Relaxed structures from a DFT study of an O vacancy near the interface of amorphous Al2O3 on SnO(001)

They can include metastable forms and reference structures, such as a clean host or a free molecule. Learned potentials proposed many of the starting structures, and made any amorphous part.

A periodic cell (Al100O245Sn96), relaxed in HSE06+D3(BJ):
441
Lattice="10.7281 10.7281 0 -10.7281 10.7281 0 0 0 28.4067" pbc="T T T"
Sn 1.752 2.019 1.745
Sn 4.55 4.607 1.702
Sn -0.772 4.706 1.682
Sn -3.566 7.344 1.691
Sn 7.162 7.345 1.689
Sn -1.029 10.089 1.703
Sn 9.698 10.09 1.705
Sn -3.632 12.665 1.713
Sn 1.752 12.744 1.746
Sn 7.094 12.663 1.712
Sn 4.55 15.334 1.702
Sn -0.773 15.433 1.684
Sn 1.829 7.44 1.862
Sn -6.43 9.981 1.887
Sn 4.294 9.98 1.888
Sn 1.83 18.171 1.861
O -2.17 3.335 2.734
O -2.168 14.063 2.738
O -2.111 6.021 2.826
O 3.246 6.026 2.811
O -5.019 8.607 2.849
O 5.709 8.606 2.849
O 0.348 8.789 2.846
O 0.299 11.459 2.849
O -2.109 16.748 2.827
O 3.245 16.756 2.808
O 0.351 19.516 2.845
O 0.299 0.731 2.851
O 3.196 3.332 2.92
O -4.795 5.926 2.855
O 0.584 6.109 2.922
O -2.327 8.704 2.916
O 8.403 8.705 2.917
O -5.076 11.29 2.879
O 5.65 11.29 2.88
O 3.198 14.062 2.919
O -4.794 16.654 2.854
O 0.586 16.837 2.916
O 0.502 3.413 2.97
O -7.763 11.382 2.984
O -2.402 11.399 2.983
O 2.962 11.385 2.991
O 8.325 11.399 2.982
O -4.853 13.97 2.958
O 5.875 13.97 2.956
O 0.503 14.141 2.969
O -7.699 8.681 3.163
O 3.026 8.678 3.169
Sn -0.954 2.043 4.012
Sn -3.467 4.629 3.972
Sn 1.877 4.694 4.042
Sn -0.906 7.386 4.008
Sn -3.677 10.003 4.044
Sn 7.05 10.002 4.044
Sn -0.953 12.77 4.013
Sn -3.467 15.359 3.973
Sn 1.877 15.423 4.04
Sn -0.905 18.114 4.007
Sn -6.205 7.261 4.058
Sn 4.523 7.26 4.059
Sn -9.117 10.099 4.097
Sn 1.609 10.098 4.099
Sn -6.285 12.7 4.07
Sn 4.442 12.7 4.071
Sn 1.773 1.934 6.534
Sn -0.79 4.61 6.518
Sn 4.573 4.574 6.53
Sn -3.537 7.266 6.525
Sn 1.828 7.298 6.53
Sn 7.191 7.267 6.524
Sn -6.347 9.939 6.535
Sn 4.381 9.939 6.535
Sn -0.985 9.97 6.529
Sn 9.743 9.97 6.528
Sn -3.595 12.627 6.526
Sn 7.133 12.627 6.525
Sn 1.773 12.662 6.534
Sn -0.79 15.337 6.518
Sn 4.574 15.303 6.53
Sn 1.828 18.027 6.53
O 0.349 0.597 7.63
O -2.16 3.249 7.602
O 3.202 3.25 7.648
O -2.115 5.934 7.647
O 3.25 5.934 7.629
O -4.969 8.586 7.621
O 0.389 8.642 7.621
O 5.759 8.586 7.621
O -5.018 11.266 7.639
O 0.349 11.325 7.63
O 5.71 11.266 7.639
O -2.16 13.977 7.602
O 3.202 13.979 7.648
O -2.115 16.663 7.646
O 3.25 16.662 7.628
O 0.389 19.37 7.621
O 0.514 3.278 7.734
O -4.793 5.904 7.695
O 0.574 5.961 7.698
O -2.285 8.611 7.733
O 8.443 8.611 7.732
O -7.703 11.297 7.697
O -2.339 11.299 7.723
O 3.025 11.297 7.697
O 8.389 11.298 7.722
O -4.843 13.949 7.739
O 5.885 13.949 7.739
O 0.514 14.007 7.734
O -4.793 16.632 7.694
O 0.574 16.689 7.697
O -7.646 8.612 7.768
O 3.082 8.612 7.768
Sn -0.911 1.917 8.795
Sn -3.466 4.573 8.799
Sn 1.893 4.606 8.804
Sn -6.215 7.252 8.807
Sn -0.854 7.279 8.805
Sn 4.514 7.252 8.806
Sn -3.664 9.938 8.811
Sn 7.064 9.938 8.81
Sn -9.028 9.965 8.808
Sn 1.7 9.965 8.809
Sn -6.27 12.616 8.812
Sn -0.911 12.645 8.796
Sn 4.459 12.616 8.812
Sn -3.466 15.302 8.799
Sn 1.893 15.334 8.804
Sn -0.854 18.007 8.805
Sn -0.759 4.457 11.243
Sn -0.759 15.184 11.242
Sn 1.8 1.811 11.261
Sn -3.564 7.222 11.303
Sn 1.925 7.221 11.287
Sn 7.163 7.222 11.302
Sn -0.988 9.922 11.289
Sn 9.74 9.922 11.288
Sn 1.799 12.539 11.261
Sn -3.591 12.553 11.322
Sn 7.137 12.553 11.322
Sn -6.077 15.242 11.283
Sn 4.651 15.242 11.283
Sn 1.925 17.949 11.287
Sn -6.342 9.882 11.353
Sn 4.386 9.883 11.353
O -2.049 5.844 12.35
O -7.463 13.882 12.319
O 3.265 13.882 12.319
O -2.049 16.572 12.349
O 0.331 0.513 12.354
O -2.121 3.158 12.371
O 0.634 5.868 12.418
O 3.313 5.856 12.377
O 0.386 8.535 12.365
O -4.946 8.554 12.434
O 5.782 8.554 12.433
O 0.33 11.241 12.355
O -2.121 13.886 12.371
O 0.634 16.596 12.418
O 3.313 16.584 12.378
O 0.386 19.263 12.364
O 0.566 3.172 12.467
O -4.726 5.853 12.482
O -7.718 11.226 12.505
O -5.029 11.226 12.457
O -2.361 11.185 12.495
O 3.01 11.226 12.504
O 5.699 11.226 12.456
O 8.368 11.185 12.494
O 0.566 13.9 12.467
O -4.726 16.581 12.482
O -7.643 8.536 12.6
O -2.262 8.489 12.585
O 3.085 8.536 12.599
O 8.466 8.489 12.584
O -4.804 13.906 12.552
O 5.924 13.906 12.552
Sn -0.811 7.16 13.357
Sn -0.812 17.889 13.355
Sn 1.979 4.471 13.511
Sn 1.979 15.198 13.511
Sn -0.866 1.853 13.606
Sn -3.422 4.503 13.612
Sn -9.037 9.914 13.639
Sn -3.667 9.89 13.64
Sn 1.691 9.914 13.639
Sn 7.061 9.89 13.639
Sn -6.275 12.583 13.634
Sn -0.866 12.581 13.607
Sn 4.453 12.583 13.634
Sn -3.422 15.231 13.612
Sn -6.197 7.177 13.667
Sn 4.531 7.177 13.667
O -0.239 4.568 15.645
O -0.239 15.296 15.643
Al -0.322 6.529 15.892
Al -0.323 17.257 15.89
O 1.512 6.269 16.073
O 1.51 16.997 16.07
O -7.648 8.809 16.427
O 3.079 8.813 16.432
Al 1.369 4.548 16.552
Al 1.369 15.275 16.55
O 0.1 8.207 16.671
O 0.098 18.936 16.67
O -1.782 6.066 16.927
O -1.782 16.794 16.925
O 2.578 3.479 17.022
Al 1.875 7.731 16.962
O 2.579 14.21 17.029
Al 1.874 18.459 16.959
Al -1.187 4.396 17.126
Al -1.187 15.124 17.123
O 0.549 1.624 17.327
O -1.84 10.782 17.322
O 8.883 10.784 17.325
O 0.551 12.355 17.329
O -2.087 2.987 17.61
Al -6.866 9.792 17.592
Al 3.86 9.795 17.599
O -2.087 13.713 17.602
Al -0.859 9.299 17.652
O -4.915 14.772 17.677
O 5.816 14.774 17.686
Al -0.862 20.029 17.65
Al -8.554 12.737 17.817
Al 2.175 12.74 17.823
Al -1.037 1.529 17.907
O -7.355 11.434 17.894
O 3.373 11.437 17.903
Al -1.037 12.256 17.904
O -2.42 8.549 17.969
O 8.307 8.55 17.974
O -5.077 9.416 17.98
O 5.65 9.419 17.983
O 0.29 4.728 18.073
O 0.289 15.456 18.071
Al -3.393 10.222 18.19
Al 7.332 10.226 18.198
Al -2.369 6.859 18.387
Al -3.765 13.716 18.386
Al 6.965 13.718 18.398
Al -2.37 17.587 18.386
O -6.36 6.701 18.496
O 4.367 6.704 18.492
O 1.726 7.12 18.659
O -4.016 11.972 18.703
O 6.708 11.975 18.713
O 1.727 17.847 18.656
O -3.971 6.646 18.914
O -3.972 17.373 18.91
Al -4.992 5.155 19.026
Al -5.192 7.914 18.977
Al 5.537 7.915 18.976
Al -4.996 15.884 19.016
O -7.673 9.328 19.109
O 3.053 9.329 19.116
O -0.025 9.438 19.22
O -0.024 20.169 19.216
Al 0.496 5.937 19.384
Al 0.496 16.666 19.379
O -1.141 1.24 19.624
O -1.271 6.211 19.595
O -1.141 11.969 19.622
O -1.273 16.935 19.593
Al 3.23 6.18 19.694
O -8.528 12.686 19.677
O 2.197 12.687 19.685
Al 3.23 16.907 19.697
O -3.655 4.095 19.821
Al -7.719 11.019 19.816
Al 3.005 11.018 19.826
O -3.653 14.823 19.806
Al 1.581 8.586 19.942
Al 1.579 19.32 19.932
O -3.053 10.124 19.972
O 7.675 10.13 19.979
O 1.889 5.033 20.198
O 1.886 15.763 20.201
O 4.56 5.16 20.421
O 4.557 15.888 20.429
Al -1.194 10.092 20.459
Al 9.536 10.096 20.458
Al -4.308 11.514 20.465
Al 6.414 11.52 20.476
O -6.169 11.337 20.638
O -5.051 8.406 20.702
O 5.681 8.412 20.7
O 4.552 11.335 20.653
Al 2.086 3.323 20.803
O 0.544 7.29 20.788
Al 2.09 14.053 20.81
O 0.54 18.025 20.778
O 2.99 7.372 21.032
O 2.987 18.101 21.034
Al -0.75 2.028 21.098
O -8.842 10.012 21.081
O 1.882 10.007 21.092
Al -0.745 12.757 21.093
O -1.798 8.484 21.314
O -1.799 19.209 21.309
Al -1.319 6.699 21.368
O -4.48 13.031 21.42
O 6.237 13.034 21.431
Al -1.321 17.427 21.363
Al -3.509 9.017 21.529
Al 7.221 9.026 21.529
O 0.563 3.073 21.587
Al -3.49 3.895 21.583
O 0.567 13.8 21.597
Al -3.485 14.624 21.565
O -1.889 3.162 21.826
O -0.677 11.137 21.846
O 10.055 11.134 21.847
O -7.173 13.917 21.784
O -1.883 13.894 21.818
O 3.554 13.912 21.8
O -2.867 5.822 21.903
Al -6.277 7.933 21.905
Al 4.452 7.94 21.899
Al -6.112 12.549 21.944
O -2.87 16.538 21.904
Al 4.614 12.539 21.966
Al 1.481 6.427 22.084
O -3.893 10.688 22.095
O 6.83 10.691 22.103
Al 1.48 17.169 22.069
Al 4.321 4.87 22.211
Al 4.333 15.585 22.216
O -0.157 5.598 22.341
O -0.155 16.331 22.337
O -5.748 6.505 22.721
O 4.997 6.508 22.699
Al -8.645 9.49 22.735
Al 2.083 9.476 22.745
Al -0.627 3.921 22.915
O 2.635 5.291 22.909
Al -0.624 14.65 22.908
O 2.625 16.033 22.895
O -6.885 9.22 22.957
O 3.846 9.222 22.957
O -4.75 15.043 23.001
O 6 15.063 23.005
Al -4.011 6.36 23.134
O -3.84 8.256 23.092
O 6.902 8.259 23.092
Al -4.003 17.116 23.127
O 1.492 7.843 23.23
O 1.485 18.584 23.222
O -6.379 11.817 23.517
O 4.379 11.815 23.55
Al -0.25 0.575 23.57
Al -3.361 11.35 23.596
Al -0.245 11.3 23.566
Al 7.351 11.349 23.613
O -9.38 10.617 23.832
O 1.348 10.611 23.835
O -0.257 2.304 23.906
O -0.257 13.029 23.915
O -1.815 10.681 24.111
O 8.907 10.683 24.108
O -3.429 13.008 24.104
O 7.269 13.005 24.123
O -1.626 4.41 24.327
Al -6.078 9.986 24.34
Al 4.653 9.976 24.349
O -1.606 15.137 24.329
Al -4.827 14.105 24.625
O 3.982 14.401 24.64
Al 2.656 15.564 24.621
Al 2.729 4.738 24.652
Al 5.843 14.084 24.67
O -3.602 6.64 24.835
O -4.35 10.442 24.809
O 6.392 10.402 24.822
O -3.592 17.364 24.831
Al 1.462 7.412 24.932
Al -3.807 8.446 24.892
Al 6.917 8.445 24.898
Al 1.45 18.176 24.925
Al -7.059 12.553 25.035
Al 3.718 12.554 25.084
O 1.057 4.313 25.172
O 5.124 8.406 25.249
O 1.073 15.033 25.18
O -5.597 8.432 25.255
Al -2.356 3.005 25.403
O 2.893 6.413 25.415
O -0.069 6.728 25.443
Al -2.324 13.72 25.401
O 2.892 17.173 25.405
O -0.054 17.452 25.446
Al 0.472 2.578 25.535
Al 0.487 13.284 25.542
O -7.148 10.64 25.601
O 3.587 10.615 25.617
Al -0.647 5.037 25.676
O -8.675 12.559 25.693
O 2.075 12.553 25.68
Al -0.64 15.761 25.685
O 1.439 8.892 25.792
Al -9.077 10.726 25.789
Al 1.664 10.714 25.789
O -5.504 12.86 25.805
O 1.436 19.637 25.8
O -0.073 0.565 25.913
O -3.765 4.036 25.885
Al -1.679 10.607 25.894
Al 9.051 10.595 25.889
O -0.067 11.295 25.926
O 5.273 12.772 25.882
O -3.732 14.756 25.878
O -2.282 8.867 26.014
O 8.457 8.855 26.012
Al -3.674 5.719 26.333
Al -6.411 7.227 26.293
Al 4.313 7.194 26.289
Al -3.663 16.442 26.329
O -0.892 3.326 26.427
Al -4.462 11.547 26.372
Al 6.291 11.474 26.421
O -2.742 11.935 26.397
O 7.994 11.904 26.422
O -0.868 14.052 26.432
Al -1.14 7.557 26.647
Al -1.133 18.282 26.65
O -1.968 5.984 26.838
O -1.954 16.705 26.835
O -5.187 6.242 26.983
O 5.56 6.235 26.988
O 3.419 8.233 27.428
O -7.302 8.268 27.423
Al -6.871 10.031 27.369
Al 3.863 9.987 27.37
Al 1.593 8.677 27.581
O 5.492 10.518 27.584
O -5.265 10.629 27.561
Al 1.597 19.421 27.59
O -8.621 10.418 27.666
O 2.114 10.398 27.667
O -0.056 8.149 27.863
O -0.047 18.875 27.864
